Computed values

## Rb₄Re₆S₁₃ (space group #15)
r2SCAN + spin-orbit coupling results
spin-splitting energy ΔE (VB): 0.00 meV
spin-splitting parameter α of the valence band: 0.00 eV Å
CB spin splitting: 0.00 meV
conduction-band spin-splitting constant α: 0.00 eV Å

## C₇H₉NO₄S (space group #2)
r2SCAN + spin-orbit coupling results
spin-splitting energy ΔE (VB): 0.00 meV
spin-splitting parameter α of the valence band: 0.00 eV Å
CB spin splitting: 0.00 meV
conduction-band spin-splitting constant α: 0.00 eV Å

## Ba₃P₆O₆N₈ (space group #147)
r2SCAN + spin-orbit coupling results
spin-splitting energy ΔE (VB): 0.00 meV
spin-splitting parameter α of the valence band: 0.00 eV Å
CB spin splitting: 0.00 meV
conduction-band spin-splitting constant α: 0.00 eV Å

## C₁₇H₁₃NO₄ (space group #4)
r2SCAN + spin-orbit coupling results
spin-splitting energy ΔE (VB): 0.00 meV
CB spin splitting: 0.00 meV

## (C4H4N2)(C6H2O4Cl2) (space group P-1)
r2SCAN + spin-orbit coupling results
spin-splitting energy ΔE (VB): 0.00 meV
spin-splitting parameter α of the valence band: 0.00 eV Å
CB spin splitting: 0.00 meV
conduction-band spin-splitting constant α: 0.00 eV Å

## RbKCeBr₆ (space group #163)
r2SCAN + spin-orbit coupling results
spin-splitting energy ΔE (VB): 0.00 meV
spin-splitting parameter α of the valence band: 0.00 eV Å
CB spin splitting: 0.00 meV
conduction-band spin-splitting constant α: 0.00 eV Å

## GaSb3Se6 (space group Cmc21)
r2SCAN + spin-orbit coupling results
spin-splitting energy ΔE (VB): 58 meV
spin-splitting parameter α of the valence band: 0.40 eV Å
CB spin splitting: 18 meV
conduction-band spin-splitting constant α: 0.32 eV Å

## Ba2Ag2TeSe2 (space group C2/m)
r2SCAN + spin-orbit coupling results
spin-splitting energy ΔE (VB): 0.00 meV
spin-splitting parameter α of the valence band: 0.00 eV Å
CB spin splitting: 0.00 meV
conduction-band spin-splitting constant α: 0.00 eV Å